Calculated properties

| compound | symmetry | measured | theory | result |
|---|---|---|---|---|
| BaS | No. 186 | BaS (cubic, Fm-3m): density = 4.25 g/cm³ (298 K) | r²SCAN | density 3.622 g/cm^3; mean NN distance 3.072 angstrom; lattice parameter along the a axis 5.320 angstrom; unit cell dimension c 12.68 angstrom; average distance from the S site to its first coordination shell 3.097 angstrom |
| C7H8N4Te | No. 4 | - | r²SCAN+D3(BJ) | density 2.080 g/cm^3; mean NN distance 1.208 angstrom; lattice parameter along the a axis 4.376 angstrom; unit-cell edge length b 5.767 angstrom; unit cell dimension c 17.45 angstrom; cell angle beta (conventional cell) 90.03 ° |
| Au9MnNb2 | No. 123 | - | GGA-PBEsol | density 16.26 g/cm^3; mean NN distance 2.876 angstrom; lattice parameter along the a axis 4.119 angstrom; unit cell dimension c 12.12 angstrom; Au-site bond length averaged over the 12 nearest neighbours 2.894 angstrom |
| KUF6 | R-3 | - | GGA-PBEsol | density 4.950 g/cm^3; mean NN distance 2.171 angstrom; lattice parameter along the a axis 7.603 angstrom; unit cell dimension c 7.861 angstrom; K-site bond length averaged over the 12 nearest neighbours 2.992 angstrom |
| V2NbHfN4 | No. 123 | - | r²SCAN | density 8.608 g/cm^3; mean NN distance 2.157 angstrom; lattice parameter along the a axis 3.083 angstrom; unit cell dimension c 8.715 angstrom; Hf-site bond length averaged over the 6 nearest neighbours 2.181 angstrom |
| MgZnSe2 | P1 | - | HSE | density 4.164 g/cm^3; mean NN distance 2.496 angstrom |
| W3Nb2S2Se8 | No. 156 | - | r²SCAN+rVV10 | density 7.673 g/cm^3; mean NN distance 2.534 angstrom; lattice parameter along the a axis 3.379 angstrom; unit cell dimension c 31.38 angstrom; W-site bond length averaged over the 6 nearest neighbours 2.532 angstrom |
| SrZrNi2Sb2 | R3m | - | r²SCAN | density 6.717 g/cm^3; mean NN distance 2.615 angstrom; lattice parameter along the a axis 4.382 angstrom; unit cell dimension c 24.07 angstrom; Sr-site bond length averaged over the 10 nearest neighbours 3.244 angstrom |